First-principles data

crystal & theory & remark & result \\
\hline
melt-quenched amorphous (SnO$_{2}$)$_{0.578}$(In$_{2}$O$_{3}$)$_{0.111}$(WO$_{3}$)$_{0.2}$(ZnO)$_{0.111}$ & r²SCAN+rVV10 & a learned potential made the glass & mass density ρ$_{m}$ 6.55 g/cm3 \\
melt-quenched amorphous Ge$_{21}$As$_{14}$Sb$_{27}$S$_{38}$ (at.%) & r²SCAN+rVV10 & a learned potential made the glass & dens. 4.381 g/cm3; tensile modulus 29.110 GPa; average CN 2.860; average bond length 2.492 angstrom; formation energy relative to the pure elements -0.097 eV per atom \\
melt-quenched amorphous (SiO$_{2}$)$_{0.612}$(Al$_{2}$O$_{3}$)$_{0.093}$(GeO$_{2}$)$_{0.175}$(ZrO$_{2}$)$_{0.12}$ & r²SCAN+rVV10 & a learned potential made the glass & dens. 3.025 g/cm3; tensile modulus 75.776 GPa; average cation coordination number 4.217; average bond length 1.734 angstrom; formation energy relative to the pure elements -2.848 eV per atom \\
amorphous Ga24Sb12Se64 & r²SCAN+rVV10 & a learned potential made the glass & dens. 4.829 g/cm3; tensile modulus 26.733 GPa; average bond length 2.489 angstrom; formation energy relative to the pure elements -0.405 eV per atom \\
melt-quenched amorphous Hf$_{0.51}$La$_{0.29}$Sc$_{0.2}$O$_{1.298}$N$_{0.305}$ & r²SCAN+rVV10 & a learned potential made the glass & mass density ρ$_{m}$ 7.61 g/cm3 \\
amorphous Si76La24 oxide & r²SCAN+rVV10 & a learned potential made the glass & mass density ρ$_{m}$ 3.35 g/cm3 \\
amorphous Si54K30P16 oxide & r²SCAN+rVV10 & a learned potential made the glass & mass density ρ$_{m}$ 2.32 g/cm3 \\
a-Co$_{71}$Ta$_{6}$B$_{23}$ (at.%) & r2SCAN meta-GGA & a learned potential made the glass & mass density ρ$_{m}$ 9.23 g/cm3 \\
an amorphous solid of 72.2% SiO2, 27.8% Na2O by moles & r²SCAN+rVV10 & a learned potential made the glass & mass density ρ$_{m}$ 2.42 g/cm3 \\
a-Cu$_{71}$Mo$_{29}$ (at.%) & r2SCAN meta-GGA & a learned potential made the glass & dens. 9.266 g/cm3; average CN 12.333; average bond length 2.643 angstrom; formation energy relative to the pure elements 0.244 eV per atom \\
melt-quenched amorphous (Ta$_{2}$O$_{5}$)$_{0.55}$(TiO$_{2}$)$_{0.357}$(BaO)$_{0.093}$ & r²SCAN+rVV10 & a learned potential made the glass & mass density ρ$_{m}$ 6.73 g/cm3 \\
melt-quenched amorphous (In$_{2}$O$_{3}$)$_{0.62}$(Al$_{2}$O$_{3}$)$_{0.38}$ & r²SCAN+rVV10 & a learned potential made the glass & dens. 5.599 g/cm3; tensile modulus 115.366 GPa; average cation coordination number 5.142; average bond length 2.035 angstrom; formation energy relative to the pure elements -2.311 eV per atom \\
melt-quenched amorphous (SnO$_{2}$)$_{0.788}$(Ga$_{2}$O$_{3}$)$_{0.176}$(In$_{2}$O$_{3}$)$_{0.036}$ & r²SCAN+rVV10 & a learned potential made the glass & mass density ρ$_{m}$ 6.40 g/cm3 \\
melt-quenched amorphous Ge$_{20}$Sb$_{27}$Se$_{53}$ (at.%) & r²SCAN+rVV10 & a learned potential made the glass & mass density ρ$_{m}$ 4.98 g/cm3 \\
amorphous Si59B41 oxide & r²SCAN+rVV10 & a learned potential made the glass & dens. 2.074 g/cm3; tensile modulus 43.288 GPa; average cation coordination number 3.584; average bond length 1.533 angstrom; formation energy relative to the pure elements -2.795 eV per atom \\
melt-quenched amorphous (Al$_{2}$O$_{3}$)$_{0.403}$(ZrO$_{2}$)$_{0.561}$(Ta$_{2}$O$_{5}$)$_{0.036}$ & r²SCAN+rVV10 & a learned potential made the glass & mass density ρ$_{m}$ 4.61 g/cm3 \\